When a tetragonal Nb₃Ga₂(210) slab (P4/mbm) is calculated with DFT-r2SCAN, the E_surf is 2.52 J/m².